magnesium metaborate (space group I422) by r²SCAN => net magnetic moment μ 0.00 μ_B/atom
Sc3Ga2 (space group I4/mmm) by r²SCAN => formation enthalpy -0.53 eV atom⁻¹
thorium bismuth antimonide (Th3BiSb3) (space group R3c) by r²SCAN+rVV10 => average volume per atom 30.4 Å³/atom
calcium antimonide (Ca3Sb) (space group Pnma) by r²SCAN => maximum local moment m_max 0.10 Bohr magnetons, saturation magnetization 0.08 T, magnitude of the spin polarisation of the Fermi-level density of states 94 %
AgAu(OH)2 (space group C2) by r²SCAN+rVV10 => net magnetic moment μ 0.00 μ_B/atom
lithium palladium telluride (Li15PdTe8) (space group F-43m) by r²SCAN => shear modulus G 13 GPa, Young's modulus 34 GPa
titanium tantalum nitride (TiTaN3) (space group P63/mmc) by r²SCAN => volumetric mass density 6.63 g/cm³, energy relative to competing phases 215 meV atom⁻¹, cohesive energy per atom 6.66 eV atom⁻¹, N(E_F) 0.18 per eV per atom
barium silver oxide (BaAg4O3) (space group Ibam) by r²SCAN => average volume per atom 18.2 Å³/atom
MoCr2Mn2 (space group I4/mmm), (103) surface by r²SCAN+rVV10 => specific surface energy 2.58 J m⁻²
V2SiO6 (space group P21) by r²SCAN+U (remark: the magnetic order is undecided) => maximum local moment m_max 0.90 Bohr magnetons, saturation magnetization 0.24 T, lowest energy among non-FM spin configurations, referenced to FM 0.0 meV per magnetic atom
ScSbSe2 (space group Pmc21), spin-restricted by r²SCAN+rVV10 => formation enthalpy -1.25 eV atom⁻¹
θ-CuGa2 (space group P4/mmm) by r²SCAN => formation enthalpy -0.08 eV atom⁻¹